crystal & symmetry & case & theory & remark & result \\
\hline
SnFe$_3$Ge$_2$ & P6/mmm, no. 191 & - & BEEF-vdW & - & magnetic moment 0.85 μB per atom \\
CdZnOS & P4/nmm, no. 129 & - & LDA & doubtful: it includes the strain energy of another functional's geometry & E$_{form}$ -0.91 eV atom⁻¹ \\
Rb$_2$LiRhBr$_6$ & P-3m1, no. 164 & +3% uniaxial strain along [11-20] & PBEsol & - & volume per atom 29.8 Å^3/atom \\
3R-MoS$_2$ & - & -1% uniaxial strain along [1-100] & LDA & - & lowest ω$_{opt}$(Γ) (< 0 if imaginary) 295.0 cm^-1 \\
Cs5AgI4 & I4/mmm & - & PBEsol & - & E$_{form}$ -1.31 eV atom⁻¹ \\
Hf$_3$Si$_4$C$_7$ & R3m, no. 160 & - & r²SCAN+rVV10+SOC & - & E$_{form}$ -0.19 eV atom⁻¹ \\
TiTaW$_2$Mo$_4$ & R-3m, no. 166 & - & PBEsol & - & resistivity ρ at 300 K 5.0 μΩ·cm \\
BaAg$_2$PtSi & I4mm, no. 107 & - & PET-OMAD-S (machine-learned potential) & - & compression modulus 80 GPa \\